Computed values

crystal	space group	functional	remark	ΔEf [eV atom⁻¹]
CdBeZn2O4	I-42m	MS0	doubtful: it includes the strain energy of another functional's geometry	-1.70